Computed values

crystal  case  method  remark  infrared intensity I⊥ (per cell, field perpendicular to the surface plane) [km/mol]
Q³ α-cristobalite SiO2(101) surface (4.9 SiOH nm⁻²)  band of the Hf-O stretch of OH bonded to Hf (one mode per cell) at the reacting site before the step Hf-O-H* + Zr(NMe2)4 → Hf-O-Zr(NMe2)3* + HNMe2 (earlier: HfCl4 binds at O-H and loses Cl as HCl, then H2O replaces the grafted group's Cl with OH, releasing HCl (three times)), 1.6 nm² cell  DFT-PBEsol  not checked against measurements; less sure, as it couples to atoms that were held  71